Computed values

| crystal | space group | method | remark | highest phonon wavenumber at q = 0 (without LO–TO splitting) [cm⁻¹] |
|---|---|---|---|---|
| Rh2BiAsS2 | P21 | PET-OMat-S (machine-learned potential) | without LO-TO splitting | 339 |